First-principles data

Crystal & Space group & System & Method & Remark & Formation energy [eV] \\
\hline
tetragonal In1 N8 Sc4 Y3 & No. 115 & neutral N monovacancy (site 4 of 4), 32-atom cell, chemical potentials of the pure elements & HSE06 & doubtful: it includes the strain energy of another functional's geometry & 2.92 \\
hexagonal N1 Si3 Ta5 & No. 193 & neutral Ta monovacancy (8-fold site), 36-atom cell, chemical potentials of the pure elements & r2SCAN & - & 1.44 \\
CoNi & Pmmn & neutral Co vacancy (next to 4 Co and 8 Ni), 24-atom cell, Ni-rich & rMS-RPBEl & doubtful: it includes the strain energy of another functional's geometry & 1.95 \\
rhombohedral Cl1 Fr2 H1 & No. 166 & neutral interstitial Fr, 28-atom cell, chemical potentials of the pure elements & PBEsol & - & 2.14 \\
triclinic Ba1 N3 W1 & No. 1 & neutral N monovacancy (site 4 of 6), 30-atom cell, chemical potentials of the pure elements & HSE06 & doubtful: it includes the strain energy of another functional's geometry & 2.58 \\
orthorhombic Mg1 O3 Si1 & No. 44 & neutral Mg antisite on the Si site (site 1 of 2), 30-atom cell, chemical potentials of the pure elements & PBEsol & - & 5.42 \\
orthorhombic Ge1 Pd5 Ru1 Si2 & No. 38 & neutral Ge antisite on the Pd site (site 3 of 3), 36-atom cell, chemical potentials of the pure elements & LDA & doubtful: it includes the strain energy of another functional's geometry & 0.26 \\
tetragonal Al3 Au1 La2 Pd4 & No. 115 & neutral Au antisite on the Al site (5-fold site), 40-atom cell, chemical potentials of the pure elements & HSE06 & doubtful: it includes the strain energy of another functional's geometry & 0.36 \\
hexagonal Mo3 S6 Te2 W1 & No. 187 & neutral interstitial Mo, 36-atom cell, chemical potentials of the pure elements & r2SCAN+rVV10 & doubtful: the cells may differ in a second way, such as a distortion that only some of them made, so their differences needn't come from the stated change & 2.71 \\
monoclinic Ga8 Ru3 Y3 & No. 12 & neutral Ga antisite on the Ru site (6-fold site), 28-atom cell, chemical potentials of the pure elements & HSE06 & doubtful: it includes the strain energy of another functional's geometry & 0.49 \\
monoclinic Ge7 Si4 Sn1 & No. 6 & neutral interstitial Sn, 24-atom cell, chemical potentials of the pure elements & r2SCAN-L & doubtful: it includes the strain energy of another functional's geometry & 4.00 \\
cubic Cu1 Pt1 Sb1 & No. 216 & neutral Cu monovacancy, 24-atom cell, chemical potentials of the pure elements & vdW-DF-C09 & doubtful: it includes the strain energy of another functional's geometry & 0.40 \\
Pb4S2SeTe & Pm & neutral Te vacancy, 32-atom cell, from the pure elements & SevenNet-0 (machine-learned potential) & doubtful: it includes the strain energy of another functional's geometry & 0.84 \\
trigonal F6 Fr2 Ru1 & No. 164 & neutral interstitial Ru, 27-atom cell, chemical potentials of the pure elements & r2SCAN & doubtful: the reference from which the result counts may be unsound & 4.32 \\
monoclinic Ge8 S3 Se4 Te1 & No. 6 & neutral S monovacancy (site 3 of 3), 32-atom cell, chemical potentials of the pure elements & r2SCAN+rVV10 & - & 2.59 \\
orthorhombic Ga2 Hf5 Ir1 & No. 69 & neutral Xe interstitial, 32-atom cell, chemical potentials of the pure elements & HSE06 & doubtful: it includes the strain energy of another functional's geometry & 7.98 \\
tetragonal Sc1 Zn3 Zr2 & No. 123 & neutral Zr monovacancy, 24-atom cell, chemical potentials of the pure elements & HSE06 & doubtful: it includes the strain energy of another functional's geometry & 2.21 \\
tetragonal In1 Pd2 Pt1 & No. 123 & neutral In monovacancy, 32-atom cell, chemical potentials of the pure elements & r2SCAN & - & 3.38 \\
rhombohedral S4 Se3 Zn7 & No. 146 & neutral Se antisite on the S site (site 1 of 2), 28-atom cell, chemical potentials of the pure elements & HSE06 & - & 0.23 \\
tetragonal As1 Te1 Y1 & No. 129 & neutral Y monovacancy, 48-atom cell, chemical potentials of the pure elements & HSE06 & doubtful: it includes the strain energy of another functional's geometry & 5.66 \\
Cd2P2O7 & P-1 & neutral P vacancy (site 1 of 2), 44-atom cell, from the pure elements & HSE06 & - & 11.35 \\
tetragonal Ag1 As5 Ba8 & No. 82 & neutral Ba monovacancy (site 2 of 2), 28-atom cell, chemical potentials of the pure elements & MS0 & doubtful: it includes the strain energy of another functional's geometry & 1.93 \\
tetragonal Mo6 Ta1 W1 & No. 123 & neutral Ta antisite on the Mo site (site 3 of 3), 32-atom cell, chemical potentials of the pure elements & r2SCAN & - & -0.22 \\
monoclinic Al8 As1 P7 & No. 6 & neutral H interstitial, 32-atom cell, chemical potentials of the pure elements & HSE06 & doubtful: it includes the strain energy of another functional's geometry & 2.38 \\
Hf3Zr2S9Se & P3m1 & neutral Zr vacancy (site 1 of 2), 45-atom cell, from the pure elements & r2SCAN+rVV10 & doubtful: it includes the strain energy of another functional's geometry & 7.81 \\
Sc5PdNi4 & P4/mmm & neutral Ni vacancy (site 1 of 2), 40-atom cell, from the pure elements & r2SCAN & - & 1.40 \\
Sc4Ir3Ag & R-3m & neutral Ag-on-Ir antisite (14-fold site), 32-atom cell, from the pure elements & PET-MAD-S 1.6 (machine-learned potential) & - & 1.72 \\
In2AlAsSb2 & Pm & neutral Al vacancy (next to 2 As and 2 Sb), 24-atom cell, from the pure elements & PET-MAD-S 1.6 (machine-learned potential) & - & 2.88 \\
tetragonal Sb3 Ti2 Zn1 & No. 115 & neutral Zn antisite on the Sb site (5-fold site), 24-atom cell, chemical potentials of the pure elements & MACE-MPA-0 (machine-learned potential) & - & 1.51 \\
trigonal S8 Ta1 V1 W2 & No. 156 & neutral S monovacancy (site 2 of 8), 36-atom cell, chemical potentials of the pure elements & PET-OMat-S (machine-learned potential) & doubtful: it includes the strain energy of another functional's geometry & 1.38 \\
tetragonal Ag1 Al2 Li1 Se4 & No. 82 & neutral Ag antisite on the Al site (site 1 of 2), 32-atom cell, chemical potentials of the pure elements & r2SCAN & - & 4.03 \\
rhombohedral Al9 Mg5 & No. 166 & neutral interstitial Mg, Mg-rich limit, 56-atom supercell & r2SCAN & - & 0.77 \\